Relaxed structures from a DFT study of the O vacancy at the threading mixed (a+c) dislocation in ZnO (P63mc)

They can include metastable forms and reference structures, such as a clean host or a free molecule. Learned potentials proposed many of the starting structures, and made any amorphous part.

The defect in the dipole's cell (O335Zn336), relaxed in r2SCAN:
671
Lattice="19.4025 -19.5811 2.2742 19.1206 19.5811 -3.3933 0 0 10.4225" pbc="T T T"
O 21.897 9.293 -1.955
O 17.093 12.109 -1.991
O 23.558 12.119 -1.979
O 20.352 12.095 -1.915
O 15.717 14.978 -1.936
Zn 28.361 7.476 -1.757
O 18.958 14.894 -1.805
O 22.161 14.917 -1.804
Zn 13.793 10.317 -1.675
Zn 26.732 10.243 -1.604
O 17.677 17.723 -1.556
O 20.888 17.712 -1.581
Zn 26.886 4.73 -1.359
Zn 25.157 7.476 -1.419
Zn 17.014 10.205 -1.42
Zn 23.517 10.252 -1.38
Zn 15.444 13.054 -1.446
Zn 25.187 13.053 -1.394
Zn 18.69 7.415 -1.31
Zn 21.952 7.447 -1.277
Zn 20.28 10.216 -1.32
Zn 18.72 12.996 -1.281
Zn 21.966 13.031 -1.27
Zn 20.514 4.661 -1.108
Zn 23.74 4.671 -1.147
Zn 17.389 15.814 -1.119
Zn 20.566 15.82 -1.098
Zn 35.733 0.896 -0.951
Zn 28.881 2.074 -1.032
Zn 32.527 1.274 -0.93
Zn 25.754 1.901 -0.919
Zn 19.306 18.625 -0.856
Zn 19.354 1.903 -0.829
Zn 22.556 1.896 -0.843
Zn 30.648 -0.574 -0.741
Zn 27.696 -0.865 -0.561
O 32.905 4.763 -0.648
Zn 24.519 -0.894 -0.539
O 8.455 1.943 -0.514
O 11.654 1.89 -0.535
Zn 34.59 3.749 -0.413
O 7.221 4.707 -0.288
Zn 26.55 -3.666 -0.2
Zn 13.01 0.561 -0.22
Zn 29.929 -3.716 -0.13
O 10.553 4.63 -0.131
O 9.029 7.481 -0.095
Zn 3.654 0.916 0.044
Zn 6.853 0.932 0.018
Zn 10.031 0.878 -0.001
O 29.876 4.764 0.038
O 10.696 10.327 0.036
Zn 17.025 -3.746 0.148
Zn 5.588 3.735 0.249
O 12.307 7.396 0.157
O 28.264 7.527 0.208
Zn 8.837 3.717 0.305
O 13.956 4.413 0.348
O 13.863 10.332 0.321
Zn 31.543 -6.242 0.363
Zn 31.575 3.978 0.448
Zn 7.364 6.545 0.429
O 26.66 10.292 0.365
Zn 12.126 3.577 0.511
O 15.467 7.376 0.48
O 25.116 7.484 0.549
O 15.504 13.134 0.544
O 12.341 -4.738 0.641
O 26.85 4.707 0.607
Zn 10.595 6.476 0.594
Zn 29.937 6.623 0.631
O 17.051 10.237 0.568
O 23.48 10.282 0.594
O 25.122 13.113 0.58
Zn 15.576 -6.584 0.689
O 33.889 -1.643 0.724
O 18.716 7.408 0.676
O 21.947 7.443 0.7
O 20.278 10.242 0.66
O 18.719 13.056 0.702
O 21.931 13.081 0.708
O 10.74 -7.501 0.809
O 17.246 4.557 0.772
O 23.743 4.641 0.828
Zn 12.229 9.291 0.779
Zn 28.332 9.377 0.825
O 28.961 1.971 0.942
O 20.531 4.622 0.877
Zn 13.822 6.334 0.93
Zn 13.774 12.227 0.939
O 17.279 15.877 0.861
O 20.503 15.881 0.883
Zn 14.002 -9.361 0.951
Zn 14.044 -3.939 1.048
O 35.774 1.036 1.038
O 32.577 1.366 1.042
O 22.585 1.843 1.141
O 25.794 1.846 1.065
Zn 26.772 6.594 1.092
Zn 15.384 9.279 1.068
Zn 25.122 9.349 1.138
O 19.247 18.683 1.122
O 7.592 -7.477 1.196
Zn 12.42 -6.6 1.227
O 9.3 -4.696 1.218
Zn 33.895 -3.476 1.22
O 30.632 -0.55 1.212
O 16.166 1.723 1.179
O 19.375 1.832 1.157
Zn 28.487 3.841 1.168
Zn 17.062 12.101 1.22
Zn 17.068 6.478 1.251
Zn 23.579 6.532 1.325
Zn 18.651 9.296 1.256
Zn 21.907 9.32 1.28
Zn 20.336 12.097 1.315
Zn 23.566 12.127 1.259
Zn 10.815 -9.353 1.412
O 24.551 -0.96 1.442
O 27.721 -0.933 1.413
Zn 15.58 3.628 1.353
Zn 20.342 6.521 1.375
Zn 15.619 14.908 1.394
Zn 18.9 14.875 1.442
Zn 22.133 14.901 1.435
O 6.211 -4.643 1.48
O 11.332 -1.953 1.518
O 21.343 -0.964 1.484
Zn 35.567 -0.858 1.472
Zn 18.896 3.726 1.549
Zn 25.368 3.73 1.473
O 34.524 3.889 1.545
O 14.925 -1.373 1.554
O 18.122 -1.021 1.554
Zn 32.501 -0.608 1.625
Zn 22.159 3.731 1.574
Zn 9.251 -6.581 1.712
O 8.171 -1.827 1.663
O 12.967 0.587 1.735
Zn 17.657 17.664 1.671
Zn 20.862 17.676 1.653
Zn 10.949 -3.842 1.768
O 23.351 -3.753 1.764
O 26.624 -3.747 1.794
O 4.972 -1.837 1.764
Zn 24.214 0.946 1.844
Zn 27.456 0.989 1.769
Zn 30.685 1.499 1.791
Zn 34.226 1.977 1.845
O 20.131 -3.761 1.854
O 30.015 -3.675 1.904
Zn 17.823 0.905 1.921
Zn 20.996 0.943 1.887
O 23.354 -14.885 1.967
O 21.899 -6.548 2.024
O 25.145 -6.537 1.981
O 3.678 0.958 2.026
O 6.881 0.982 1.997
O 10.05 0.952 1.972
O 20.133 -14.895 2.055
O 21.896 -12.117 2.119
O 25.145 -12.097 2.079
O 23.565 -9.327 2.092
O 26.831 -9.299 2.123
O 28.423 -6.476 2.096
O 16.963 -3.883 2.108
Zn 7.832 -3.717 2.097
Zn 29.409 -1.762 2.092
Zn 14.852 0.635 2.103
O 20.336 -9.344 2.212
O 18.688 -6.594 2.227
Zn 4.649 -3.725 2.245
Zn 22.966 -1.853 2.192
Zn 26.17 -1.843 2.177
O 5.612 3.78 2.234
O 16.974 -14.838 2.272
O 18.687 -12.098 2.303
Zn 19.767 -1.859 2.265
Zn 13.053 -1.458 2.339
Zn 9.832 -0.973 2.348
O 31.381 3.678 2.295
O 8.879 3.782 2.295
Zn 19.845 -18.695 2.373
O 31.681 -6.284 2.383
Zn 16.586 -1.972 2.372
Zn 6.595 -0.921 2.438
O 7.386 6.58 2.411
O 17.11 -9.334 2.495
Zn 21.767 -4.645 2.514
Zn 24.991 -4.628 2.469
Zn 28.309 -4.538 2.541
Zn 3.379 -0.937 2.497
O 12.21 3.678 2.515
Zn 21.767 -15.879 2.561
O 15.481 -12.082 2.645
Zn 33.049 4.652 2.611
O 10.638 6.508 2.581
O 29.852 6.527 2.599
Zn 18.579 -15.905 2.692
Zn 23.535 -13.055 2.681
Zn 25.201 -10.23 2.722
Zn 23.538 -7.44 2.661
Zn 26.782 -7.397 2.686
O 15.485 -6.548 2.654
Zn 18.63 -4.694 2.705
Zn 11.734 1.744 2.684
Zn 5.288 1.885 2.714
Zn 8.495 1.877 2.717
Zn 20.322 -13.077 2.789
Zn 21.98 -10.265 2.773
Zn 28.439 -10.218 2.817
Zn 20.349 -7.471 2.792
Zn 2.085 1.856 2.756
O 12.275 9.289 2.773
O 28.258 9.315 2.792
O 13.915 -9.311 2.917
Zn 30.038 -7.336 2.864
O 13.844 -3.668 2.899
Zn 7.24 4.68 2.936
O 13.879 6.33 2.933
O 13.849 12.205 2.942
Zn 17.149 -13.044 3.048
Zn 18.779 -10.257 2.973
Zn 31.604 -4.387 3.027
O 12.308 -12.054 3.124
Zn 17.162 -7.471 3.094
O 33.463 -3.555 3.052
O 28.358 3.695 3.139
Zn 10.535 4.587 3.08
O 26.697 6.514 3.061
Zn 9.005 7.478 3.122
O 15.435 9.256 3.064
O 25.079 9.311 3.107
O 12.329 -6.509 3.195
Zn 15.504 -4.659 3.2
O 17.105 6.437 3.241
O 18.669 9.281 3.24
Zn 10.65 10.339 3.239
O 17.089 12.114 3.213
O 23.552 12.124 3.232
Zn 15.59 -10.248 3.327
Zn 30.042 4.697 3.285
O 23.537 6.477 3.3
O 21.895 9.298 3.257
O 20.341 12.107 3.296
O 10.729 -9.285 3.379
O 35.485 -0.851 3.444
O 15.644 3.549 3.36
O 25.29 3.644 3.448
O 20.338 6.478 3.355
Zn 12.24 7.384 3.365
O 18.889 14.917 3.425
O 22.135 14.926 3.412
O 15.577 14.997 3.362
Zn 13.988 -12.996 3.492
O 18.903 3.659 3.54
Zn 13.842 4.409 3.528
Zn 28.359 7.479 3.454
Zn 13.806 10.3 3.537
Zn 14.002 -7.469 3.562
O 32.445 -0.598 3.582
O 22.122 3.659 3.556
Zn 26.73 10.245 3.607
O 20.871 17.714 3.634
O 9.162 -6.504 3.68
O 10.805 -3.704 3.732
Zn 15.407 7.361 3.693
O 17.651 17.72 3.652
Zn 12.406 -10.218 3.781
O 24.142 0.861 3.826
O 27.365 0.892 3.759
O 30.613 1.334 3.762
O 34.224 2.084 3.82
Zn 25.155 7.479 3.792
Zn 17.015 10.211 3.79
Zn 23.515 10.256 3.832
Zn 15.44 13.052 3.783
Zn 25.184 13.054 3.818
Zn 12.511 -4.676 3.892
O 17.78 0.833 3.898
O 20.948 0.865 3.867
Zn 26.884 4.732 3.852
Zn 18.691 7.417 3.901
Zn 21.951 7.45 3.934
Zn 20.278 10.225 3.89
Zn 18.708 13.01 3.932
Zn 21.96 13.036 3.943
Zn 33.847 -1.809 4.021
Zn 17.209 4.607 3.981
Zn 10.838 -7.453 4.056
O 7.735 -3.635 4.069
O 29.326 -1.895 4.095
O 14.772 0.58 4.063
Zn 20.515 4.661 4.103
Zn 23.74 4.672 4.064
Zn 17.252 15.823 4.084
Zn 20.522 15.823 4.11
O 4.578 -3.66 4.222
O 19.713 -1.934 4.243
O 22.914 -1.924 4.171
O 26.124 -1.922 4.155
Zn 28.882 2.083 4.181
O 16.585 -2.101 4.348
O 12.963 -1.32 4.302
O 9.737 -0.88 4.334
Zn 35.753 0.92 4.283
Zn 32.53 1.293 4.285
Zn 25.756 1.9 4.292
O 19.867 -18.638 4.356
Zn 7.633 -7.46 4.441
O 6.518 -0.847 4.418
Zn 16.151 1.856 4.389
Zn 19.356 1.902 4.382
Zn 22.559 1.894 4.367
Zn 19.275 18.617 4.357
O 21.777 -15.833 4.541
Zn 9.332 -4.721 4.466
O 21.702 -4.692 4.489
O 24.949 -4.673 4.451
O 28.285 -4.602 4.54
O 3.317 -0.875 4.476
Zn 30.65 -0.551 4.46
O 23.509 -7.453 4.638
Zn 27.711 -0.863 4.643
O 32.906 4.768 4.565
O 18.573 -15.825 4.668
O 23.536 -13.021 4.659
O 21.953 -10.249 4.747
O 25.202 -10.217 4.702
O 26.788 -7.413 4.673
O 18.53 -4.756 4.671
Zn 6.203 -4.66 4.723
Zn 21.326 -0.894 4.711
Zn 24.527 -0.897 4.674
O 2.03 1.907 4.733
O 5.24 1.937 4.693
O 8.456 1.942 4.697
O 11.655 1.889 4.676
O 20.302 -13.036 4.763
O 28.468 -10.208 4.805
O 20.285 -7.486 4.761
Zn 11.252 -2.075 4.759
Zn 14.893 -1.297 4.787
Zn 18.107 -0.912 4.776
Zn 34.593 3.76 4.799
O 18.724 -10.248 4.942
O 30.091 -7.351 4.866
Zn 8.134 -1.877 4.894
O 7.221 4.705 4.922
O 17.098 -12.998 5.013
Zn 23.331 -3.688 4.99
Zn 26.578 -3.68 4.996
Zn 4.943 -1.872 4.996
Zn 13.011 0.56 4.991
Zn 18.302 -17.718 5.127
O 17.068 -7.509 5.061
O 31.687 -4.404 5.053
Zn 20.134 -3.68 5.086
O 10.553 4.627 5.08
O 9.027 7.474 5.114
Zn 23.399 -14.912 5.2
Zn 25.13 -6.485 5.213
O 15.344 -4.773 5.153
Zn 29.847 -3.552 5.207
Zn 6.854 0.931 5.229
Zn 10.033 0.878 5.211
O 29.869 4.768 5.248
O 10.689 10.312 5.235
Zn 20.207 -14.924 5.294
Zn 25.156 -12.094 5.308
O 15.506 -10.269 5.293
Zn 23.578 -9.296 5.326
Zn 26.814 -9.273 5.347
Zn 21.911 -6.493 5.259
Zn 28.382 -6.425 5.316
Zn 3.657 0.916 5.257
Zn 21.939 -12.116 5.357
Zn 17.027 -3.746 5.359
O 12.305 7.391 5.368
O 28.263 7.529 5.419
Zn 17.076 -14.886 5.518
O 13.888 -13.042 5.456
Zn 18.761 -12.109 5.547
Zn 20.378 -9.317 5.454
O 13.893 -7.52 5.526
Zn 18.73 -6.538 5.471
Zn 5.589 3.734 5.461
Zn 8.837 3.716 5.516
O 13.865 10.314 5.536
O 13.956 4.411 5.559
Zn 7.362 6.542 5.64
O 26.661 10.293 5.576
O 12.315 -10.269 5.746
Zn 17.181 -9.344 5.738
Zn 31.602 -6.312 5.661
Zn 12.127 3.576 5.722
Zn 31.57 3.989 5.656
O 15.469 7.37 5.693
O 26.85 4.707 5.818
Zn 10.594 6.473 5.805
Zn 29.936 6.626 5.844
O 25.116 7.484 5.76
O 17.054 10.232 5.779
O 23.481 10.282 5.805
O 15.504 13.103 5.77
O 25.123 13.113 5.791
Zn 15.574 -12.129 5.889
Zn 15.577 -6.583 5.9
O 12.34 -4.736 5.853
O 18.717 7.406 5.887
O 21.948 7.443 5.91
O 20.28 10.241 5.87
O 18.721 13.05 5.915
O 21.933 13.08 5.92
O 10.739 -7.499 6.021
O 33.824 -1.768 5.997
O 17.246 4.555 5.984
O 23.743 4.642 6.039
Zn 12.223 9.287 5.988
Zn 28.332 9.379 6.037
O 20.531 4.621 6.088
Zn 13.822 6.332 6.141
O 17.263 15.877 6.069
O 20.499 15.88 6.091
Zn 14.002 -9.359 6.162
Zn 33.254 -3.681 6.184
O 28.96 1.969 6.154
Zn 13.779 12.201 6.171
Zn 14.044 -3.938 6.259
O 35.756 0.983 6.266
O 32.571 1.336 6.256
O 25.791 1.848 6.275
Zn 26.772 6.594 6.303
Zn 15.39 9.271 6.281
Zn 25.122 9.349 6.349
O 19.234 18.679 6.336
Zn 12.412 -12.113 6.37
O 7.589 -7.474 6.407
Zn 12.419 -6.599 6.438
O 9.296 -4.694 6.429
O 30.606 -0.573 6.413
O 16.165 1.722 6.391
O 19.374 1.831 6.369
O 22.583 1.843 6.351
Zn 28.487 3.84 6.383
Zn 17.068 12.096 6.439
Zn 17.07 6.475 6.463
Zn 23.579 6.532 6.536
Zn 18.654 9.294 6.466
Zn 21.909 9.32 6.491
Zn 20.339 12.096 6.527
Zn 23.567 12.127 6.471
Zn 15.547 14.945 6.469
Zn 10.814 -9.351 6.623
O 27.713 -0.932 6.616
Zn 15.579 3.628 6.563
Zn 20.344 6.521 6.586
Zn 18.883 14.88 6.628
Zn 22.129 14.903 6.64
O 6.2 -4.64 6.693
O 11.33 -1.953 6.729
O 21.34 -0.963 6.694
O 24.546 -0.959 6.653
Zn 35.494 -0.934 6.685
Zn 25.366 3.731 6.684
O 14.924 -1.373 6.765
O 18.12 -1.021 6.765
Zn 32.475 -0.639 6.832
Zn 18.896 3.725 6.761
Zn 22.159 3.731 6.785
O 34.524 3.872 6.755
Zn 9.249 -6.58 6.923
O 8.167 -1.827 6.875
O 12.967 0.587 6.946
Zn 17.637 17.66 6.874
Zn 20.854 17.675 6.857
Zn 10.946 -3.841 6.98
O 23.343 -3.753 6.973
O 26.6 -3.755 6.986
O 4.964 -1.836 6.976
Zn 27.451 0.988 6.979
Zn 30.683 1.489 7.004
O 18.238 -17.668 7.103
O 20.128 -3.76 7.065
Zn 17.822 0.905 7.132
Zn 20.996 0.944 7.098
Zn 24.212 0.947 7.055
Zn 34.219 1.958 7.053
O 23.356 -14.885 7.177
O 21.897 -6.548 7.234
O 25.138 -6.54 7.193
O 29.907 -3.659 7.18
O 3.673 0.957 7.238
O 6.879 0.981 7.208
O 10.049 0.952 7.183
O 20.138 -14.891 7.267
O 21.897 -12.117 7.33
O 25.144 -12.099 7.289
O 23.564 -9.328 7.302
O 26.827 -9.307 7.331
O 28.411 -6.489 7.303
O 16.962 -3.882 7.319
Zn 7.825 -3.717 7.308
Zn 14.852 0.634 7.314
O 20.336 -9.344 7.423
O 18.687 -6.593 7.438
Zn 22.962 -1.853 7.403
Zn 26.165 -1.85 7.379
Zn 29.385 -1.746 7.367
O 5.609 3.777 7.446
O 16.979 -14.833 7.483
O 18.689 -12.096 7.514
Zn 4.632 -3.725 7.455
Zn 19.766 -1.859 7.476
Zn 13.051 -1.457 7.55
O 31.381 3.671 7.5
O 8.878 3.781 7.506
Zn 19.853 -18.694 7.588
Zn 16.585 -1.972 7.583
Zn 9.829 -0.973 7.559
Zn 6.589 -0.922 7.649
O 7.382 6.575 7.623
O 17.11 -9.334 7.706
O 31.672 -6.345 7.651
Zn 21.763 -4.646 7.726
Zn 24.978 -4.63 7.682
Zn 3.366 -0.939 7.708
O 12.21 3.677 7.726
Zn 21.769 -15.878 7.774
Zn 28.259 -4.556 7.785
Zn 33.051 4.641 7.821
O 10.638 6.506 7.793
O 29.854 6.522 7.811
Zn 18.585 -15.895 7.908
Zn 23.535 -13.056 7.893
O 15.482 -12.08 7.856
Zn 25.197 -10.234 7.934
Zn 23.533 -7.443 7.874
Zn 26.771 -7.407 7.895
O 15.484 -6.548 7.865
Zn 18.628 -4.694 7.916
Zn 11.733 1.743 7.895
Zn 5.284 1.882 7.926
Zn 8.493 1.875 7.929
Zn 20.324 -13.074 8.001
Zn 21.979 -10.265 7.985
Zn 28.434 -10.226 8.026
Zn 20.347 -7.471 8.004
Zn 2.076 1.852 7.967
O 12.274 9.289 7.985
O 28.259 9.312 8.004
O 13.915 -9.31 8.128
Zn 30.011 -7.362 8.09
O 13.844 -3.667 8.11
Zn 7.237 4.675 8.148
O 13.879 6.33 8.145
Zn 18.779 -10.256 8.185
O 33.31 -3.644 8.213
O 13.817 12.244 8.175
Zn 17.151 -13.04 8.259
O 12.308 -12.053 8.336
Zn 17.162 -7.47 8.305
Zn 10.535 4.585 8.291
O 26.698 6.513 8.273
Zn 9.002 7.469 8.335
O 15.424 9.266 8.278
O 25.081 9.309 8.318
O 12.329 -6.509 8.407
Zn 15.503 -4.659 8.411
O 28.36 3.692 8.352
Zn 15.591 -10.246 8.538
Zn 31.466 -4.508 8.478
Zn 30.047 4.691 8.497
O 17.102 6.44 8.454
O 23.538 6.475 8.512
O 18.669 9.279 8.451
Zn 10.641 10.318 8.462
O 10.729 -9.284 8.59
O 15.643 3.55 8.571
O 20.337 6.477 8.567
Zn 12.24 7.383 8.576
Zn 13.989 -12.991 8.705
O 35.446 -0.885 8.659
O 25.29 3.644 8.659
Zn 13.842 4.409 8.739
Zn 14.002 -7.468 8.773
O 32.428 -0.61 8.793
O 18.901 3.66 8.751
O 22.122 3.66 8.767
O 9.162 -6.504 8.891
O 10.805 -3.703 8.944
Zn 15.403 7.367 8.903
Zn 12.405 -10.217 8.992
O 24.138 0.864 9.037
O 27.359 0.89 8.969
O 30.608 1.319 8.972
O 34.216 2.078 9.027
Zn 12.511 -4.676 9.102
Zn 33.786 -1.898 9.131
O 17.779 0.833 9.109
O 20.945 0.867 9.078
Zn 17.207 4.609 9.192
Zn 10.839 -7.452 9.267
O 7.735 -3.635 9.28
O 14.771 0.581 9.275
O 4.577 -3.659 9.432
O 22.907 -1.923 9.382
O 26.109 -1.92 9.36
O 29.303 -1.9 9.356
O 19.709 -1.934 9.454
O 12.962 -1.319 9.513
O 9.736 -0.88 9.546
O 19.858 -18.645 9.57
O 16.584 -2.101 9.559
O 6.516 -0.846 9.63
Zn 16.15 1.857 9.6
Zn 7.633 -7.459 9.653
Zn 9.332 -4.721 9.677
O 21.695 -4.693 9.7
O 24.932 -4.673 9.664
O 3.312 -0.875 9.688
O 21.772 -15.837 9.753
O 28.212 -4.622 9.78
O 18.567 -15.842 9.883
O 23.532 -13.025 9.871
O 25.195 -10.224 9.914
O 23.502 -7.456 9.851
O 26.77 -7.43 9.881
O 18.527 -4.757 9.883
Zn 6.201 -4.659 9.932
Zn 21.321 -0.892 9.923
O 2.025 1.906 9.945
O 5.239 1.938 9.905
O 20.299 -13.043 9.975
O 21.95 -10.253 9.959
O 28.461 -10.221 10.016
O 20.282 -7.488 9.973
Zn 11.251 -2.074 9.971
Zn 14.891 -1.296 9.998
Zn 18.105 -0.911 9.988
O 30.056 -7.387 10.09
Zn 8.132 -1.877 10.105
O 17.096 -13.005 10.225
O 18.722 -10.252 10.153
Zn 23.319 -3.686 10.203
Zn 4.94 -1.872 10.205
Zn 18.282 -17.739 10.337
O 17.067 -7.511 10.272
Zn 20.129 -3.68 10.299
Zn 23.395 -14.915 10.411
Zn 25.124 -6.485 10.422
O 15.343 -4.774 10.364
Zn 20.199 -14.931 10.506
Zn 25.152 -12.1 10.52
O 15.506 -10.273 10.504
Zn 23.575 -9.299 10.537
Zn 21.907 -6.493 10.471
Zn 28.358 -6.443 10.529
Zn 21.935 -12.12 10.569
Zn 26.809 -9.284 10.56
Zn 17.072 -14.894 10.729
O 13.889 -13.05 10.668
Zn 20.376 -9.319 10.665
O 13.893 -7.522 10.738
Zn 18.729 -6.539 10.683
Zn 18.758 -12.112 10.758
Zn 17.18 -9.346 10.95
O 12.316 -10.272 10.958
Zn 15.573 -12.133 11.101
Zn 12.414 -12.117 11.581
O 18.225 -17.679 12.312
